DFT results

(11-22)-oriented AlB2-type niobium diboride surface [P6/mmm, No. 191] | r2SCAN | surface energy: 2.02 J/m²
ZrTeSe2 [P-1] | r2SCAN+rVV10 | density: 5.97 g/cm³ | cohesive energy: 4.60 eV/atom
AgAl [P-6m2, No. 187] | r2SCAN+rVV10 | net moment: 0.00 μB per atom
CuZnAuSiTe<sub>4</sub> [I-4, No. 82], temperature: 300 | Boltzmann equation in PET-OMat, on a structure that the potential relaxed and DFT didn't | mean lattice thermal conductivity at 300 K by the Boltzmann equation in a learned potential: 1.03 W/(m K) | lattice thermal conductivity in its best direction at 300 K by the Boltzmann equation in a learned potential: 1.13 W/(m K) | lattice thermal conductivity in its worst direction at 300 K by the Boltzmann equation in a learned potential: 0.82 W/(m K) | ratio of the best direction's lattice thermal conductivity to the worst's at 300 K by the Boltzmann equation in a learned potential: 1.37 | mean lattice thermal conductivity with one isotope of each element at 300 K by the Boltzmann equation in a learned potential: 1.04 W/(m K) | mean width of the phonons, as a share of their frequency, at 300 K by the Boltzmann equation in a learned potential: 5.21 %
MgCo<sub>2</sub>ZnIn<sub>4</sub> [Pnnm, No. 58] | r2SCAN (remark: the magnetic order is undecided) | net moment: 0.03 μB per atom
(100)-oriented CsLuGeO<sub>4</sub> surface [Pna2<sub>1</sub>, No. 33] | r2SCAN | ionization potential: 5.46 eV
HfSnO<sub>4</sub> [Pmn2<sub>1</sub>, No. 31] | HSE06 | lattice thermal conductivity in its best direction at 300 K by the Boltzmann equation in HSE06: 34.01 W/(m K)
ScTi<sub>4</sub>C<sub>5</sub> [I4/m, No. 87], spin-orbit: if heavy | isotropic Eliashberg theory in r2SCAN | superconducting temperature by isotropic Eliashberg theory in r2SCAN, with any correction for spin-orbit coupling: 0.0 K